Computed values

LAK on r2SCAN geometries predicts that a Zn atom (neighbours O at 1.91, 1.98, 2.01 and 2.09 Å; nearest metal Zn at 3.11 Å; 2.3 Å from the defect) at an O vacancy (charge +2; the missing O was bonded to 2 In and 1 Zn; nearest metals In at 2.0 Å, In at 2.1 Å, Zn at 2.3 Å, Ga at 3.1 Å and Zn at 3.2 Å) in low-density a-InGaZnO4 model with ρ = 5.24 g·cm⁻³ (remark: such values missed their lab check; a learned potential made the glass; includes a lasting rearrangement of the glass) has a QCC C_Q for Zn-67 of 20.0 MHz and an asymmetry parameter of the nuclear quadrupole interaction of 0.58.